Computed values

c-indium sesquioxide, In-site Be, charge 0, spin 1/2, on the In site with 6 O at a mean 2.19 Å, about C1 symmetry, nucleus: In with 6 O at 2.13 to 2.28 Å, 4.75 Å from the atom with the most spin
functional: DD-PBE0 on HSE06 geometries
remark: a lower, rearranged state exists; the isotropic part lacks core polarization
isotropic ¹¹⁵In hyperfine coupling a: -39.7 MHz
axial ¹¹⁵In hyperfine coupling b (A∥ = a + 2b): 1.84 MHz